Calculated properties

solid C8H20O2Si (SMILES CC(C)(C)[Si](O)(O)C(C)(C)C), molecular crystal, space group C2/c, 8 formula units per primitive cell / rev-vdW-DF2 / ⟨Si–O⟩ 1.672 angstrom / ⟨Si–C⟩ 1.900 angstrom / shortest non-bonded O...H distance between molecules 1.65 angstrom / shortest non-bonded Si...H distance between molecules 2.92 angstrom / shortest intermolecular H···H distance 1.98 angstrom